First-principles data

formula  space group  case  method  EA [eV]
CsLuS2  R-3m  (11-20) surface, 7.9 Å film  r²SCAN+rVV10  1.59